Simulation summary

r²SCAN gives a Zn atom (neighbours O at 1.92, 1.97, 2.01 and 2.12 Å; nearest metal Ga at 2.80 Å; 1.83 Å from the defect) at an O vacancy (charge +1; the missing O was bonded to 1 In, 1 Ga and 1 Zn; nearest metals Ga at 1.6 Å, Zn at 1.8 Å, In at 2.0 Å, Zn at 3.4 Å and In at 3.4 Å) in a-InGaZnO<sub>4</sub> (cooling rate 3 K/ps) (remark: a learned potential made the glass; this form is never the stable one in HSE06) a s-channel spin population in the atom's projector augmented-wave sphere of 0.006 electrons, a spin-up minus spin-down p occupancy of the atom's PAW sphere of 0.005 electrons and an on-site d spin population (PAW sphere) of 0.005 electrons.